r²SCAN + SOC run on C14H14F3NO2 in P-1 finished: valence spin splitting = 0.00 meV, valence spin splitting coefficient α = 0.00 eV Å, conduction spin splitting = 0.00 meV, conduction spin splitting coefficient α = 0.00 eV Å
r²SCAN + SOC run on C3H3F3NNaO3S in Pnma finished: valence spin splitting = 0.00 meV, valence spin splitting coefficient α = 0.00 eV Å, conduction spin splitting = 0.00 meV, conduction spin splitting coefficient α = 0.00 eV Å
r²SCAN + SOC run on C14H15NOS in Pc finished: valence spin splitting = 0.00 meV, conduction spin splitting = 0.00 meV
r²SCAN + SOC run on LiSrGaN2 in C2/m finished: valence spin splitting = 0.00 meV, valence spin splitting coefficient α = 0.00 eV Å, conduction spin splitting = 0.00 meV, conduction spin splitting coefficient α = 0.00 eV Å
r²SCAN + SOC run on SrHfO3 (strontium hafnate) in P4mm finished: valence spin splitting = 0.00 meV, conduction split off energy = 0.27 eV, conduction spin splitting = 0.00 meV, conduction spin splitting coefficient α = 0.10 eV Å
r²SCAN + SOC run on BP in R-3m finished: valence spin splitting = 0.00 meV, valence spin splitting coefficient α = 0.00 eV Å, conduction spin splitting = 0.00 meV, conduction spin splitting coefficient α = 0.00 eV Å
r²SCAN + SOC run on BaCu2S2 in P-3m1 finished: valence spin splitting = 0.00 meV, valence spin splitting coefficient α = 0.00 eV Å, conduction spin splitting = 0.00 meV, conduction spin splitting coefficient α = 0.00 eV Å
r²SCAN + SOC run on CsTlOsO4 in I-4 finished: valence spin splitting = 12 meV, conduction spin splitting = 59 meV, conduction spin splitting coefficient α = 0.23 eV Å
r²SCAN + SOC run on meridianiite (MgSO4·11H2O) finished: valence spin splitting = 0.00 meV, valence spin splitting coefficient α = 0.00 eV Å, conduction spin splitting = 0.00 meV, conduction spin splitting coefficient α = 0.00 eV Å
r²SCAN + SOC run on C20H18N4 in P-1 finished: valence spin splitting = 0.00 meV, valence spin splitting coefficient α = 0.00 eV Å, conduction spin splitting = 0.00 meV, conduction spin splitting coefficient α = 0.00 eV Å
r²SCAN + SOC run on P2O5 (phosphorus(V) oxide) in Fdd2 finished: valence spin splitting = 0.00 meV, conduction spin splitting = 0.00 meV
r²SCAN + SOC run on C2H6S2 in P21/c finished: valence spin splitting = 0.00 meV, valence spin splitting coefficient α = 0.00 eV Å, conduction spin splitting = 0.00 meV, conduction spin splitting coefficient α = 0.00 eV Å
r²SCAN + SOC run on Al4SiO8 in C2/m finished: valence spin splitting = 0.00 meV, valence spin splitting coefficient α = 0.00 eV Å, conduction spin splitting = 0.00 meV, conduction spin splitting coefficient α = 0.00 eV Å
r²SCAN + SOC run on Na2ClF in P4/nmm finished: valence spin splitting = 0.00 meV, valence spin splitting coefficient α = 0.00 eV Å, conduction spin splitting = 0.00 meV, conduction spin splitting coefficient α = 0.00 eV Å
r²SCAN + SOC run on Ca2SiO3(OH)2 in Pbca finished: valence spin splitting = 0.00 meV, valence spin splitting coefficient α = 0.00 eV Å, conduction spin splitting = 0.00 meV, conduction spin splitting coefficient α = 0.00 eV Å
r²SCAN + SOC run on Cs3Ca2CdF9 in P-3m1 finished: valence spin splitting = 0.00 meV, valence spin splitting coefficient α = 0.00 eV Å, conduction spin splitting = 0.00 meV, conduction spin splitting coefficient α = 0.00 eV Å